Simulation summary

rVV10 gives Cu2PdZn3 (P4/mmm) (remark: doubtful: it includes the strain energy of another functional's geometry) a heat of formation of -0.20 eV/atom.

DFT (r2SCAN) predicts that LaHgHfAs3 (P21/m) has a heat of formation of -0.94 eV/atom.